First-principles data

| Formula | Theory | Remark | ΔE_rxn (species adsorbed separately) [eV] |
|---|---|---|---|
| AlH(CH3)2Cl* + TaCl4* → Al(CH3)2Cl* + TaHCl4* on Al3Ta(110) (Al termination) | r2SCAN+rVV10//rev-vdW-DF2 | this method puts whole depositions too far uphill; the program warned about an electronic state | 0.07 |